Simulation summary

formula	symmetry	case	theory	result
K2NiF4-type SnBa2O4	-	+1.5% equibiaxial strain in (110)	GGA-PBEsol	lowest optical phonon at the zone centre (negative if imaginary) 75.66 cm⁻¹; mean electronic relative permittivity 4.378; long-wavelength refractive index (mean over directions) 2.092
Ba3GeSe4	Pm-3m, no. 221	-	MACE-MPA-0 (machine-learned potential)	lowest optical phonon at the zone centre (negative if imaginary) -163.2 cm⁻¹
CuAu-I-type Ga2AsSb	-	-	PET-OMat-S (machine-learned potential)	lowest optical phonon at the zone centre (negative if imaginary) 64.45 cm⁻¹
PbLi	Fd-3m, no. 227	-	r2SCAN meta-GGA	lowest optical phonon at the zone centre (negative if imaginary) 76.49 cm⁻¹
CuMgO2	Pmn2_1, no. 31	-	PET-OMat-S (machine-learned potential)	lowest optical phonon at the zone centre (negative if imaginary) 87.23 cm⁻¹
CdZnSeTe	R3m	+0.8% biaxial strain in the (0001) plane	Stillinger-Weber (force field)	lowest optical phonon at the zone centre (negative if imaginary) 68.87 cm⁻¹
SnSiO4	P321, no. 150	-	SevenNet-0 (machine-learned potential)	lowest optical phonon at the zone centre (negative if imaginary) -64.35 cm⁻¹
CuPt-ordered Ga2PAs	R3m	+2% biaxial strain in the (0001) plane	WC	lowest optical phonon at the zone centre (negative if imaginary) 65.93 cm⁻¹
Au2Li	P-3m1, no. 164	-	GGA-PBE	lowest optical phonon at the zone centre (negative if imaginary) 34.78 cm⁻¹
Mo3Ti	Pm-3n, no. 223	-	MACE-MPA-0 (machine-learned potential)	lowest optical phonon at the zone centre (negative if imaginary) 71.05 cm⁻¹
Al5Cu4Rh3	Cmm2, no. 35	-	PET-OMat-S (machine-learned potential)	lowest optical phonon at the zone centre (negative if imaginary) -64.60 cm⁻¹
SnPd2Ag	F-43m, no. 216	-	PET-OMAD-S (machine-learned potential)	lowest optical phonon at the zone centre (negative if imaginary) 124.3 cm⁻¹